Formula; System; Method; Remark; C_Q(⁶⁷Zn) [MHz]; η (EFG)
amorphous InGaZnO₄ with a low mass density of 5.24 g cm⁻³; "Zn atom (bonded to 4 O; 3.60 Å from the defect) at an O vacancy holding two H (charge 0; as two H on metals; the missing O was bonded to 1 In, 1 Ga and 1 Zn; nearest metals Ga at 1.7 Å, Zn at 1.8 Å, In at 2.7 Å, Zn at 2.8 Å and In at 3.5 Å)"; r²SCAN; "such values missed their lab check; a learned potential made the glass"; 40.2; 0.56